We ran r²SCAN on V2NiIr9 (P4/mmm) and found that its elastic constant C11 is 526 GPa, its elastic constant C12 is 234 GPa, its elastic constant C13 is 240 GPa, its elastic constant C33 is 530 GPa, its elastic constant C44 is 237 GPa and its elastic constant C66 is 270 GPa. We ran r²SCAN on tetragonal PrCoGe (#129) and found that its elastic constant C11 is 151 GPa, its elastic constant C12 is 20.6 GPa, its elastic constant C13 is 48.0 GPa, its elastic constant C33 is 114 GPa, its elastic constant C44 is 29.7 GPa and its elastic constant C66 is 65.6 GPa. We ran r²SCAN on MnCu3Al4 (P4/mmm) and found that its elastic constant C11 is 183 GPa, its elastic constant C12 is 91.6 GPa, its elastic constant C13 is 122 GPa, its elastic constant C33 is 134 GPa, its elastic constant C44 is 109 GPa and its elastic constant C66 is 95.6 GPa. When orthorhombic YAgGa2 (#62) is calculated with r²SCAN, the elastic constant C11 is 150 GPa, the elastic constant C12 is 67.4 GPa, the elastic constant C13 is 45.9 GPa, the elastic constant C22 is 150 GPa, the elastic constant C23 is 57.8 GPa and the elastic constant C33 is 168 GPa. When triclinic BaAgF6 (#2) is calculated with r²SCAN, the elastic constant C11 is 83.1 GPa, the elastic constant C12 is 30.1 GPa, the elastic constant C13 is 27.9 GPa, the elastic constant C22 is 54.2 GPa, the elastic constant C23 is 37.2 GPa and the elastic constant C33 is 64.7 GPa. When hexagonal LaPtZn (#189) is calculated with r²SCAN, the elastic constant C11 is 116 GPa, the elastic constant C12 is 66.7 GPa, the elastic constant C13 is 79.4 GPa, the elastic constant C33 is 140 GPa and the elastic constant C44 is 37.3 GPa. When monoclinic Mg2CrSbO6 (#11) is calculated with r2SCAN+U, the elastic constant C11 is 302 GPa, the elastic constant C12 is 102 GPa, the elastic constant C13 is 125 GPa, the elastic constant C22 is 334 GPa, the elastic constant C23 is 106 GPa and the elastic constant C33 is 380 GPa. We ran r²SCAN on orthorhombic Ca2NbO3N (#36) and found that its elastic constant C11 is 202 GPa, its elastic constant C12 is 120 GPa, its elastic constant C13 is 97.6 GPa, its elastic constant C22 is 166 GPa, its elastic constant C23 is 42.6 GPa and its elastic constant C33 is 176 GPa. When tetragonal ZrNb2Mn3 (#123) is calculated with r²SCAN, the elastic constant C11 is 143 GPa, the elastic constant C12 is 55.2 GPa, the elastic constant C13 is 66.7 GPa, the elastic constant C33 is 164 GPa, the elastic constant C44 is 32.0 GPa and the elastic constant C66 is 30.8 GPa. We ran r²SCAN on monoclinic Ba4PdAg2 (#12) and found that its elastic constant C46 is 1.5 GPa. When tetragonal V2WRu (#123) is calculated with r²SCAN, the elastic constant C11 is 468 GPa, the elastic constant C12 is 178 GPa, the elastic constant C13 is 162 GPa, the elastic constant C33 is 472 GPa, the elastic constant C44 is 94.6 GPa and the elastic constant C66 is 96.3 GPa. When hexagonal BaCaPt8B2 (#191) is calculated with r²SCAN, the elastic constant C11 is 220 GPa, the elastic constant C12 is 145 GPa, the elastic constant C13 is 128 GPa, the elastic constant C33 is 307 GPa and the elastic constant C44 is 54.2 GPa. We ran r²SCAN on triclinic AgRhF6 (#2) and found that its elastic constant C24 is 5.3 GPa, its elastic constant C25 is -7.2 GPa, its elastic constant C26 is -1.5 GPa, its elastic constant C34 is -7.9 GPa, its elastic constant C35 is 5.9 GPa and its elastic constant C36 is -2.0 GPa. When monoclinic La6Ge3I5 (#12) is calculated with r2SCAN+rVV10, the elastic constant C11 is 89.4 GPa, the elastic constant C12 is 11.4 GPa, the elastic constant C13 is 10.3 GPa, the elastic constant C22 is 68.2 GPa, the elastic constant C23 is 25.0 GPa and the elastic constant C33 is 44.8 GPa. When monoclinic Ag3Sn2GeTe6 (#12) is calculated with r2SCAN+rVV10, the elastic constant C44 is 42.1 GPa, the elastic constant C55 is 24.6 GPa, the elastic constant C66 is 21.5 GPa, the elastic constant C15 is 9.8 GPa, the elastic constant C25 is -5.1 GPa and the elastic constant C35 is -2.4 GPa. When monoclinic RhPdZn4 (#12) is calculated with r²SCAN, the elastic constant C44 is 77.4 GPa, the elastic constant C55 is 43.0 GPa, the elastic constant C66 is 73.3 GPa, the elastic constant C15 is 24.4 GPa, the elastic constant C25 is 8.8 GPa and the elastic constant C35 is -25.3 GPa. When orthorhombic TbPtGe2 (#71) is calculated with r²SCAN, the elastic constant C11 is 206 GPa, the elastic constant C12 is 61.5 GPa, the elastic constant C13 is 98.6 GPa, the elastic constant C22 is 254 GPa, the elastic constant C23 is 75.6 GPa and the elastic constant C33 is 187 GPa. We ran r²SCAN on orthorhombic Cu2SiSe3 (#44) and found that its elastic constant C44 is 43.9 GPa, its elastic constant C55 is 41.0 GPa and its elastic constant C66 is 19.9 GPa. We ran r2SCAN+rVV10 on monoclinic NpSe2Br2 (#12) and found that its elastic constant C46 is -1.0 GPa. We ran r²SCAN on Hf2FeSb (P21/m) and found that its elastic constant C46 is 14.0 GPa. When tetragonal CoNi3 (#123) is calculated with r²SCAN, the elastic constant C11 is 419 GPa, the elastic constant C12 is 85.1 GPa, the elastic constant C13 is 168 GPa, the elastic constant C33 is 317 GPa, the elastic constant C44 is 147 GPa and the elastic constant C66 is 41.7 GPa. We ran r²SCAN on Cr2RhIr (Pmm2) and found that its elastic constant C44 is 74.2 GPa, its elastic constant C55 is 122 GPa and its elastic constant C66 is 120 GPa. We ran r²SCAN on monoclinic TiTaNb3 (#12) and found that its elastic constant C44 is 52.5 GPa, its elastic constant C55 is 49.1 GPa, its elastic constant C66 is 21.0 GPa, its elastic constant C15 is -1.9 GPa, its elastic constant C25 is 2.1 GPa and its elastic constant C35 is 2.6 GPa. We ran r²SCAN on orthorhombic YScAl (#63) and found that its elastic constant C11 is 88.3 GPa, its elastic constant C12 is 47.8 GPa, its elastic constant C13 is 54.8 GPa, its elastic constant C22 is 134 GPa, its elastic constant C23 is 6.1 GPa and its elastic constant C33 is 130 GPa.